{"compound": "HgTi₂Br₄(010) surface", "space_group": "C2/m", "system": "6.9 Å thick", "method": "r2SCAN", "calculated energy band gap [eV]": 0.53}
{"compound": "ordered Hf₀.₄Zr₀.₄Ti₀.₂N", "space_group": "I4mm", "method": "vdW-DF3-opt1", "electronic DOS in a window of about ±0.2 eV centered on the Fermi energy [states/eV per atom]": 0.362}